{"formula": "NiPt2Hf3Si3", "sg": "P3m1", "xc": "r²SCAN", "elastic constant C13 [GPa]": 111.2, "elastic constant C33 [GPa]": 296.4, "elastic constant C44 [GPa]": 75.77, "Poisson's ratio (Hill average)": 0.300, "longitudinal speed of sound in a polycrystal [km/s]": 4.987, "transverse speed of sound in a polycrystal [km/s]": 2.664}